| crystal | space group | case | method | remark | result |
|---|---|---|---|---|---|
| UBaSi2O8 | Cmcm | neutral O self-interstitial, 24-atom simulation cell, with respect to the elemental phases | SCAN+rVV10 | doubtful: it includes the strain energy of another functional's geometry | formation energy 2.79 eV |
| Mg3Hf2 | R-3m | - | PET-MAD-S 1.6 (machine-learned potential) | without LO-TO splitting | highest zone-center phonon 247 cm-1 |